{"formula": "CH3CH/Ir(100) adsorption system", "xc": "rev-vdW-DF2", "remark": "this method missed its lab check", "formation energy (against CH4(g) and H2(g)) [eV]": 0.77}
{"formula": "Si–Ge bond cleavage in SiH2(GeH3)-GeH3 (a cluster model of SiGe) by aqueous F⁻ in the presence of NH4⁺", "case": "3 extra explicit H2O, [preassociated etchant] = 1 M, associative mechanism", "xc": "r2SCAN-D4/SMD//B3LYP-D4", "remark": "this method missed its lab check; no saddle was found, so a constrained structure stands in for it; in ωB97M-V/SMD it lies below a neighboring minimum, so is no barrier from that side", "Gibbs energy of the second transition state relative to the separated reactants (Si-Ge breaks, 25 °C) [kJ/mol]": 76.7}
{"formula": "La substituting for Hf near the a-HfO2/a-SiO2 interface", "case": "7-coordinated site (all O) in amorphous SiO2, 0.4 Å away from interface 2", "xc": "TASK", "remark": "one site in one model; shallow levels aren't counted", "stable charge across the gap of amorphous HfO2 [e]": -1}
{"formula": "wet acid-etch step in which aqueous H3O⁺ hydrolyses the Si-O bond of Si(CH2CH2CF3)(CH3)2-OSiH3 (silylated oxide or low-k film cluster model)", "case": "associative pathway, 3 additional explicit waters, etchant concentration 1 mol/L", "xc": "PBE0-D3(BJ)/SMD//B3LYP-D4", "remark": "this method missed its lab check; probably too high, as the hydronium must stay beside the bond", "Gibbs energy barrier at 25 °C (largest rise from the reactants or any minimum reached first) [kJ/mol]": 102.1, "log10 of the Eyring rate per bond in s⁻¹ (25 °C, 1 mol/L of etchant)": -5.1}
{"formula": "rhombohedral ordered PbZr0.5Ti0.5O3", "sg": "R3m", "case": "point defect Au_Ti", "xc": "r2SCAN", "Bader charge of the Au atom (defect charge +1) [e]": 1.81, "Bader charge of the Au atom (defect charge 0) [e]": 1.54, "Bader charge of the Au atom (defect charge -1) [e]": 1.27, "Bader charge of the Au atom (defect charge -3) [e]": 0.43}
{"formula": "the gas-phase protolysis MoH2Cp2 + HBr → MoHCp2Br + H2", "xc": "ωB97X-D3(BJ)", "Mo-H distance (reacting bond in the first reactant) [Å]": 1.67, "Mo-H Mayer bond order (reacting bond in the first reactant)": 0.84, "Hirshfeld charge on the Mo in the first reactant [e]": 0.35, "H-Br distance (reacting bond in the second reactant) [Å]": 1.42, "H-Br Mayer bond order (reacting bond in the second reactant)": 0.99}
{"formula": "OH-terminated m-ZrO2(-111) (4.5 bridging OH nm⁻²)", "case": "surface Zr atom (bonded to 6 O, and to F of the adsorbate; 1.6 Å below the adsorbate-free surface's top heavy atom) beside intact adsorbed XeF2, 0.75 nm⁻² coverage", "xc": "PBEsol ΔSCF on r2SCAN+rVV10 geometries", "remark": "its lab check passed, but had no case like this; its calibration, in a metal, may not carry over; at best metastable, as a reacted form is lower; less sure for a transition metal in a compound", "core-level Zr 3d5/2 binding energy (from the vacuum level of the adsorbate-free surface, calibrated to one measured line) [eV]": 185.65}
{"formula": "H2/θ-CuAl2(001) (Al termination, I precoverage 6.8 nm⁻²)", "case": "A = 1.46 nm²", "xc": "optB88-vdW//rev-vdW-DF2", "remark": "the same calculation in rev-vdW-DF2 missed its lab check on clean surfaces", "adsorption energy (negative if bound) [eV]": -0.07, "change in adsorption energy from the clean surface (positive if weaker) [eV]": -0.01}
{"formula": "amorphous-phase Ga2O3", "case": "Ga atom (bonded to 5 O; 2.94 Å from the defect) at an O vacancy with one H 2.3 Å away (charge -1; as H on metal; the missing O was bonded to 3 Ga; the metals nearest to the vacant site are Ga at 1.0 Å, Ga at 1.7 Å, Ga at 3.0 Å, Ga at 3.5 Å and Ga at 3.6 Å)", "xc": "LAK on r2SCAN geometries", "remark": "such values missed their lab check; a learned potential made the glass; metals trap two of the electrons; includes a lasting rearrangement of the glass", "quadrupole coupling C_Q of ⁷¹Ga [MHz]": -8.3}
{"formula": "α-cristobalite SiO2(101) slab bearing 4.9 single silanols (≡Si-OH) per square nanometer of surface", "case": "band of the O-H stretch of OH bonded to Si (one mode per cell) at the reacting site before the step O-SiMe3* + AlMe2(OiPr) → O-AlMe(OiPr)* + SiMe4 (earlier: SiMe3(NMe2) binds at O-H and loses NMe2 as HNMe2), simulation cell of 1.6 nm²", "xc": "PBEsol", "remark": "not checked against measurements; rough, from few k-points", "infrared intensity (per cell, summed over both in-plane directions) [km/mol]": 250}
{"formula": "amorphous In-Ga-Zn oxide (In:Ga:Zn = 2:1:3)", "case": "Zn atom (with a share of the trapped electrons; neighbours O at 1.92, 2.03 and 2.11 Å; nearest metal In at 2.49 Å; 4.28 Å from the defect) at interstitial H (charge -1; as a hydroxyl; nearest metals In at 2.3 Å, In at 2.5 Å, Zn at 2.5 Å, Zn at 2.6 Å and Zn at 2.7 Å)", "xc": "r2SCAN", "remark": "a learned potential made the glass; metals trap two of the electrons, and in HSE06 such forms are almost never as stable as charge +1", "gain of s electrons in the atom's sphere (relative to the same atom without the defect)": 0.06}
{"formula": "bare rutile TiO2(110)", "case": "N atom (in C6H18HfN3; bonded to 2 C and Hf, and to Ti of the surface; one of 2 alike) of reacted Hf(NMe2)4 (split into C6H18HfN3 (on O and Ti) and C2H6N (on Ti)), coverage 0.87 per nm²", "xc": "PBEsol ΔSCF on r2SCAN+rVV10 geometries", "remark": "its lab check passed, but had no case like this; other products may be lower", "core-level N 1s binding energy (from the vacuum level of the adsorbate-free surface, calibrated to one measured line) [eV]": 404.00}
{"formula": "HfF4(100)", "case": "ligand transfer F* + GaCl3 → Cl* + GaFCl2, which hands Cl to a top Hf atom (originally bonded to 6 F), cell area 1.52 nm²", "xc": "ωB97M-V//r2SCAN+rVV10", "remark": "r2SCAN+rVV10 missed its lab check on barriers; a higher saddle may lie on the way", "activation barrier (from the adsorbed state) [eV]": 0.43, "transition-state energy (relative to the separated reactants) [eV]": -0.93, "reverse barrier (from the adsorbed products) [eV]": 0.08, "overall barrier (largest rise from any state to a later one, desorption included) [eV]": 1.95}
{"formula": "the aqueous cleavage of the Mo-O bond of MoO2(OH)-OMoO2OH (a cluster model of MoO3) by F⁻", "case": "3 further explicit waters, etchant at 1 mol/L, a path on which the metal first binds the new group", "xc": "LC-ωPBE-D3(BJ)/SMD//B3LYP-D4", "remark": "this method missed its lab check; the metal has fewer neighbors than in many solids, so may react far more easily than its film; the metal may hold too few waters; ωB97M-V's barriers on metals are below measured ones; forms with a further bridge, which can be much lower, were left out", "Gibbs energy barrier at 25 °C (largest rise from the reactants or any minimum reached first) [kJ/mol]": 31.9, "log10 of the Eyring rate per bond in s⁻¹ (25 °C, 1 mol/L of etchant)": 7.2}
{"formula": "Ga at the [1-210](10-12) STGB in hcp Ru (tilt axis [1-210], boundary plane (10-12))", "case": "one solute per 0.69 nm² of GB, occupying the most loosely packed Ru site", "xc": "r2SCAN", "remark": "this method missed its lab check", "segregation energy from a substitutional site in bulk Ru (negative if bound) [eV]": -0.12}
{"formula": "amorphous InGaZnO4 bearing 6.9 OH groups per square nanometer", "case": "N atom (bonded to 2 C and In, and to Ga of the surface; one of 2 alike) of intact adsorbed In(NMe2)3, 0.86 nm⁻² coverage", "xc": "HSE06 ΔSCF on r2SCAN+rVV10 geometries", "remark": "its lab check passed, but had no case like this; one small patch, and a learned potential made the glass; the surface is metastable, as it has a lower form", "core-level N 1s binding energy (from the vacuum level of the adsorbate-free surface, calibrated to one measured line) [eV]": 404.02}
{"formula": "Rh at the Σ11 (332)[1-10] symmetric tilt grain boundary in bcc Mo", "case": "substituting for Mo 2.5 Å from the boundary plane, one solute atom per 0.93 nm²", "xc": "r2SCAN", "remark": "this method missed its lab check", "segregation energy from a substitutional site in bulk Mo (negative if bound) [eV]": -0.79}
{"formula": "amorphous In-Ga-Zn-O (In:Ga:Zn = 3:1:1)", "case": "O atom (of a hydroxyl; neighbours In at 2.27 Å (which has 5 O), In at 2.28 Å (5 O), In at 2.29 Å (6 O); H at 0.967 Å; 0.97 Å from the defect) at interstitial H (charge +1; as a hydroxyl; nearest metals In at 2.5 Å, Ga at 2.6 Å, In at 2.7 Å, In at 2.7 Å and In at 2.7 Å)", "xc": "LAK with a full core hole on r2SCAN geometries", "remark": "such values missed their lab check; a learned potential made the glass", "shift of the onset of the O K-edge absorption (relative to the same atom without the defect) [eV]": 2.23, "shift of the centroid of the O K-edge absorption (relative to the same atom without the defect) [eV]": 0.92}
{"formula": "C", "sg": "Fd-3m", "case": "O on C's site next to S on C's site, charge +1, Cs symmetry, atom: the defect's O, with 2 C as neighbours", "xc": "HSE06 at r2SCAN's lattice", "single-atom (Einstein) wavenumber (stiffest axis, with all other atoms held) [cm-1]": 967}
{"formula": "Si–Si bond scission by OH⁻ in water for the silicon model cluster Si(SiH3)(OH)2–SiH3", "case": "associative pathway, 6 additional explicit waters, etchant concentration 1 mol/L", "xc": "LC-ωPBE-D3(BJ)/SMD//B3LYP-D4", "remark": "this method missed its lab check; the change with temperature is unreliable", "log10 of the Eyring rate per bond in s⁻¹ (80 °C, 1 mol/L of etchant)": 5.0}
{"formula": "gaseous Co(CO)3", "case": "name: tricarbonylcobalt", "xc": "binary-encounter-Bethe (BEB) theory on G0W0 levels//ωB97X-D3(BJ)", "remark": "not checked against measurements", "electron-impact ionization rate coefficient (Maxwellian electrons, kT = 2 eV) [m³/s]": 4.5e-16, "electron-impact ionization rate coefficient (Maxwellian electrons, kT = 3 eV) [m³/s]": 2.7e-15, "electron-impact ionization rate coefficient (Maxwellian electrons, kT = 5 eV) [m³/s]": 1.5e-14, "electron-impact ionization rate coefficient (Maxwellian electrons, kT = 10 eV) [m³/s]": 7.7e-14}
{"formula": "homogeneous gas reaction in which ReF6 and AlI3 swap ligands to yield ReF5I and AlFI2", "xc": "r2SCAN-D4//ωB97X-D3(BJ)", "remark": "not checked against measurements; strong spin-orbit coupling is left out", "transition-state enthalpy at 298 K (relative to the separated reactants, doublet path, step 2 of 2) [kJ/mol]": -25.8}
{"formula": "zincblende gallium arsenide", "case": "v_As–Si_As pair, spin magnetic moments of 0 and 1 μB in charge states +2 and +1, respectively", "xc": "HSE06", "remark": "one charge is never the lowest (negative U)", "transition level above valence band (+2/+1) [eV]": 0.45, "transition level below conduction band (+2/+1) [eV]": 0.90}
{"formula": "amorphous In-Ga-Zn-O (In:Ga:Zn = 2:3:1)", "case": "O atom (bonded to 2 In, 1 Ga and 1 Zn; 3.04 Å from the defect) at an O vacancy holding one H (charge -1; as H on metal; the missing O was bonded to 2 In, 1 Ga and 1 Zn; nearest metals In at 1.7 Å, Zn at 2.2 Å, Ga at 2.3 Å, In at 3.1 Å and Ga at 3.4 Å)", "xc": "HSE06 on r2SCAN geometries", "remark": "such values missed their lab check; a learned potential made the glass; it may ionize in a larger cell; metals trap two of the electrons, and in HSE06 such forms are almost never as stable as charge +1", "quadrupole coupling C_Q of ¹⁷O [MHz]": -2.98}
{"formula": "fluorinated m-HfO2(-111) with 18.3 F/nm²", "case": "reaction HfH3* + F* + H2(g) → HfH4* + HF(g) at a top Hf atom (originally bonded to 6 F; already out on the surface, 6.3 Å from its lattice site), reconstructed surface, 1.31 nm² cell", "xc": "r2SCAN+rVV10", "remark": "not checked against measurements; includes a rearrangement of the surface; the last uptake includes an O atom's return to its site; the surface has many rebuilt forms, and lower ones may exist; the surface is metastable, as it has a lower form", "reaction energy of the ligand's uptake [eV]": 2.13}
{"formula": "OH-terminated m-HfO2(001) (7.6 bridging OH nm⁻²)", "case": "C atom (bonded to 3 H and C; 4.4 Å above the adsorbate-free surface's top heavy atom) of intact adsorbed acetylacetone (enol), 0.95 nm⁻² coverage", "xc": "HSE06 ΔSCF on r2SCAN+rVV10 geometries", "remark": "not checked against measurements; at best metastable, as a reacted form is lower", "core-level C 1s binding-energy shift (relative to C bonded to 3 H and C in gaseous Hacac, 1.49 Å from its heavy neighbour) [eV]": -0.22}
{"formula": "diffusion of the interstitial B along the Σ7 (321)[-111] symmetric tilt grain boundary in CsCl-type RuAl", "xc": "r2SCAN", "remark": "not checked against measurements", "migration barrier (along [-111]) [eV]": 1.06, "migration barrier (along [1-45]) [eV]": 2.63, "migration barrier in the easiest direction minus the bulk's [eV]": -0.32, "migration barrier in the easiest direction minus the bulk's, plus the segregation energy [eV]": -1.79}
{"formula": "amorphous In-Ga-Zn-O (In:Ga:Zn = 10:1:1)", "case": "O atom (bonded to 3 In and 1 Zn at 2.08 to 2.22 Å), sample 5, generated by quenching, no defect introduced", "xc": "LAK on r2SCAN geometries", "remark": "such values missed their lab check; a learned potential made the glass", "quadrupole coupling C_Q of ¹⁷O [MHz]": -4.14}
{"formula": "periodic bulk crystal of NiF2", "sg": "P42/mnm", "case": "etch reaction NiF2(s) + HCOOH(g) → NiF(HCOO)(g) + HF(g)", "xc": "r2SCAN+rVV10", "overall reaction energy per atom removed [eV]": 3.24}
{"formula": "silicon-I", "case": "S_Si–Pt_Si pair, charge -1, spin 1/2, about Cs symmetry, nucleus: Si with 1 S at 2.20 Å and 3 Si at 2.32 to 2.39 Å, 3.73 Å from the atom with the most spin, mean of 2 alike", "xc": "HSE06", "remark": "this charge is never the stable one; the isotropic part lacks core polarization", "isotropic ²⁹Si hyperfine coupling a [MHz]": -12.4, "axial ²⁹Si hyperfine coupling b (A∥ = a + 2b) [MHz]": -1.21}
{"formula": "reaction NiCp2* + H* → Ni(Cp)* + CpH* on Ni/Si-terminated NiSi(111) precovered with 2.6 H per nm²", "case": "A = 1.54 nm²", "xc": "harmonic transition-state theory on optB88-vdW//rev-vdW-DF2", "remark": "the same calculation in rev-vdW-DF2 missed its lab check on clean surfaces' barriers; the layer rearranges into a higher form than its reference, and a lower one may exist; the path may rise further; the barrier may be too low, as DFT didn't follow the whole path; only an estimate, as no saddle converged; may be too fast, as any rise to the separated fragments isn't counted", "log10 of the forward rate constant in s⁻¹ (200 °C, per site at unit coverages)": 2.8, "log10 of the forward rate constant in s⁻¹ (300 °C, per site at unit coverages)": 4.6, "log10 of the forward rate constant in s⁻¹ (400 °C, per site at unit coverages)": 5.8}
{"formula": "Ti-substituted Pca2₁ ZrO2, 12.5% of cation sites", "case": "-2% biaxially strained (111) film, disorder represented by a single Zr28Ti4O64 SQS, concerted polarization flip, polar and spacer layers exchanging roles", "xc": "PBEsol", "remark": "not checked against measurements", "switching barrier [meV per formula unit]": 31.5, "energy of the reversed state relative to the start, with the dopants left in place [meV per formula unit]": -0.4, "spontaneous polarization (half the charge switched along c) [μC/cm²]": 60.6}